a-Al2O3 (7.2 OH/nm²), reaction OH* + BuCCH → C6H9* + H2O (BuCCH = 1-hexyne), 1.11 nm² surface unit cell | r2SCAN+rVV10 (remark: one patch of a glass that a learned potential made; the slab has a lower form) | Bader charge on the reacting O atom in the transition state -1.31 e | Bader charge on the reacting C atom in the transition state -0.12 e | Bader charge on the reacting H atom in the transition state 0.55 e
N_O in amorphous In-Ga-Zn-O (In:Ga:Zn = 1:1:2), original local environment of the O site: 2 In at 2.04 and 2.17 Å, 2 Zn at 2.07 and 2.10 Å | HSE06 (remark: a learned potential made the glass; not checked against measurements, and a related check on crystals missed; one site in one model) | energy change on filling the oxygen vacancy from ½N2 (charge 0 before and -1 after, Fermi level at the conduction band edge, negative if favourable) 0.91 eV | energy change on filling the oxygen vacancy from ½N2 (charge +2 before and -1 after, Fermi level at the conduction band edge, negative if favourable) -0.42 eV
dissociative (e,2e) reaction of gas-phase GeH2(CO) leading to neutral GeH(CO) and the H⁺ ion | r2SCAN-D4//ωB97X-D3(BJ) (remark: not checked against measurements) | minimum energy thermochemically required for the reaction at 0 K 16.20 eV
SiH3CH3 adsorbed on Si-terminated TiSi(210) (axes b < c < a) | detailed balance with unit sticking on r2SCAN+rVV10//rev-vdW-DF2 (remark: the same calculation in rev-vdW-DF2 missed its lab check on binding energies) | log10(k_des/s⁻¹) at 200 °C 4.2 | log10(k_des/s⁻¹) at 300 °C 6.3 | log10(k_des/s⁻¹) at 400 °C 7.8
MoF5_ads on molybdenum (111) | rev-vdW-DF2 (remark: some starts fell apart, so it may be short-lived) | shortest bond from adsorbate Mo to surface Mo 2.70 Å | closest F(ads)–Mo(surf) contact 2.04 Å | max. Mo-F bond length (adsorbate) 2.18 Å
cleavage of fluorine from surface-bound AlCl3F, with AlCl3 and F both staying adsorbed, on Al3Ti(110) terminated by aluminum | optB88-vdW//rev-vdW-DF2 (remark: this method puts whole depositions too far uphill) | energy change of the surface reaction, each species adsorbed on its own -0.03 eV
fully H-covered Si(111) (one terminal H per top Si), O atom (in C5H3F6O2; bonded to H and C; donating an H bond to O) of reacted hexafluoroacetylacetone (enol) (turned into C5H3F6O2 (with H from the slab, on Si)), surface concentration Γ = 0.87 nm⁻² | PBEsol ΔSCF on r2SCAN+rVV10 geometries (remark: not checked against measurements; other products may be lower) | core-level O 1s binding-energy shift (relative to O bonded to H and C in gaseous Hhfac) -2.24 eV
o-hafnia (Pca21), substitutional Ta impurity at the Hf site, net magnetization 1 μB (q = -2), 0 μB (q = -3), metastable geometry for q = -3 | r2SCAN (remark: one charge is never the lowest (negative U); such values missed their lab check) | free-to-bound emission linewidth at 0 K (hole capture in charge state -3) 0.38 eV
gas-phase dissociative electron attachment e⁻ + W(tBu)F5 → WF5⁻ + tBu | B2GP-PLYP-D3(BJ)//ωB97X-D3(BJ) (remark: not checked against measurements) | minimum energy thermochemically required for the reaction at 0 K -0.40 eV
gas-phase dissociative ionization e⁻ + AlCl(NMe2)2 → Al(NMe2)2 + Cl⁺ + 2 e⁻ | PBE0-D3(BJ)//ωB97X-D3(BJ) (remark: not checked against measurements) | minimum energy thermochemically required for the reaction at 0 K 18.09 eV
GaAl7N8 (Cm), Sn on Al's site, an ordered alloy, on the 4b site with 4 N neighbours at a mean 1.89 Å | HSE06 (remark: this method missed its lab check) | highest thermodynamically stable charge state 1 e | lower end of the stable charge-state range -1 e
CF3C(O)2CHC(O)CF(O)O_ads on copper (111) | optB88-vdW//rev-vdW-DF2 (remark: the same calculation in rev-vdW-DF2 missed its lab check) | formation energy with H2O(g), CH4(g), HF(g) and H2(g) as reference species 10.63 eV